{"compound": "Ba2Au2Ge", "space_group": "Immm", "system": "(011) surface", "method": "r2SCAN", "E_surf [J/m²]": 0.52}
{"compound": "(010) triclinic Cu2 O4 Ta1 surface", "space_group": "P-1, No. 2", "method": "r²SCAN+U+rVV10", "E_surf [J/m²]": 0.56}
{"compound": "(101) monoclinic Ag1 Ba1 Ca1 I1 O6 surface", "space_group": "Pc, No. 7", "method": "r2SCAN", "remark": "perhaps lowered by a distortion", "E_surf [J/m²]": 0.68}
{"compound": "Sr3AsBr3", "space_group": "Pm-3m", "system": "(210) surface", "method": "r2SCAN", "E_surf [J/m²]": 0.48}